First-principles data

4H hexagonal silver(0001) surface, 16.9 Å thick / PBEsol / calculated band gap E$_{g}$: 0.00 eV [experimental value: bulk Ag (phase not stated): band gap 0 eV (a metal, no gap)]
rhombohedral InGaAsBi(11$\bar{2}$0) surface (space group R3m), 11.0 Å thick / PBEsol / calculated band gap E$_{g}$: 0.32 eV